Computed values

Ba3Al3Si2 (P63/mmc, no. 194) by DFT-r2SCAN → net spin moment 0.00 μ_B/atom